Calculated properties

According to derived from HSE06, and from a hydrogen-like model (on r2SCAN's band mass), and from the study of a defect (r2SCAN, against HSE06's band edges), P on Ge's site in Ba4Zn4Ge19 in R3c has a formation energy of ionised P at the conduction-band bottom of 0.49 eV.
According to derived from HSE06, and from a hydrogen-like model (on r2SCAN's band mass), and from the study of a defect (r2SCAN, against HSE06's band edges), P on Ge's site in Ba4Ga8Ge15 in I-42m has a formation energy of ionised P at the conduction-band bottom of 0.44 eV.